Calculated properties

Formula, System, Theory, Remark, "Adlayer thickness from the outermost atom of the uncoated surface to that of the adsorbates, disregarding hydrogen [Å]"
bare wurtzite ZnO(10-10), "ordered monolayer of the carboxylic acid C9H18O2 (R-COOH → RCOO* + H*, R = octyl, H* on a surface anion), 3.98 molecules per nm², 2 per cell", rev-vdW-DF2, this kind of calculation missed its lab check, 10.0
bare Al(111) substrate, "ordered monolayer of the carboxylic acid C9H18O2 (R-COOH → RCOO* + ½ H2, R = octyl), 3.63 molecules per nm², 1 per cell", rev-vdW-DF2, this kind of calculation missed its lab check, 9.2
"bare tetragonal SrTiO3(001), SrO-ended", "ordered monolayer of the amine C18H39N (R-NH2 → RNH2*, R = octadecyl), 4.95 molecules per nm², 3 per cell", rev-vdW-DF2, this kind of calculation missed its lab check, 21.6
"hydroxylated rutile SnO2(110), with 4.7 terminal OH and 4.7 bridging OH per nm²", "ordered monolayer of the silanetriol C4H12O3Si (O-H* + R-Si(OH)3 → O-Si(OH)2R* + H2O, R = butyl), 4.66 molecules per nm², 2 per cell", rev-vdW-DF2, this kind of calculation missed its lab check; sensitive to the slab's thickness; the silanes aren't cross-linked; includes a rearrangement of the surface, 6.3
β-Si3N4(0001) surface with 6.0 OH/nm² and 6.0 NH/nm², "ordered monolayer of the silanetriol C7H10O3Si (O-H* + R-Si(OH)3 → O-Si(OH)2R* + H2O, R = benzyl), 4 molecules per nm², 2 per cell", rev-vdW-DF2, this kind of calculation missed its lab check; the silanes aren't cross-linked, 6.7
bare Cu(100) substrate, "ordered monolayer of the carboxylic acid C13H23F3O2 (R-COOH → RCOO* + ½ H2, R = 12,12,12-trifluorododecyl), 4.51 molecules per nm², 2 per cell", rev-vdW-DF2, this kind of calculation missed its lab check, 16.5
pristine Ta-terminated θ-TaN (0001) surface, "ordered monolayer of the carboxylic acid C13H26O2 (R-COOH → RCOO* + ½ H2, R = dodecyl), 3.84 molecules per nm², 2 per cell", rev-vdW-DF2, "this kind of calculation missed its lab check; a carboxylate has bent over, and binds through its carbon too", 12.5
bare Re(0001) substrate, "ordered monolayer of the carboxylic acid C7H6O2 (R-COOH → RCOO* + ½ H2, R = phenyl), 3.81 molecules per nm², 2 per cell", rev-vdW-DF2, "this kind of calculation missed its lab check; a ring has leant over, and binds through its carbons", 5.3